We ran harmonic transition-state theory on r2SCAN+rVV10//rev-vdW-DF2 on the reaction (CH3)2NNH2* → N(CH3)2* + NH2* on Ru(0001) precovered with 1.9 chd per nm² (1.59 nm² cell, chd: 1,3-cyclohexadiene) (remark: the same calculation in rev-vdW-DF2 missed its lab check on clean surfaces' barriers; may be too fast, as any rise to the separated fragments isn't counted) and found that its 200 °C forward rate constant, log10(k/s⁻¹) is 9.5, its 300 °C forward rate constant, log10(k/s⁻¹) is 10.2 and its 400 °C forward rate constant, log10(k/s⁻¹) is 10.6.
We ran harmonic transition-state theory on RPBE//rev-vdW-DF2 on TiI* decomposition into Ti* and I* on the Al-terminated (110) surface of Al3Ti precovered with 10.7 C atoms per nm² (in-plane cell area 1.4 nm²) (remark: the surface itself rearranges; the layer has a lower arrangement that the search missed; may include a further rebuilding of the surface) and found that its 200 °C forward rate constant, log10(k/s⁻¹) is 9.7, its 300 °C forward rate constant, log10(k/s⁻¹) is 10.1 and its 400 °C forward rate constant, log10(k/s⁻¹) is 10.4.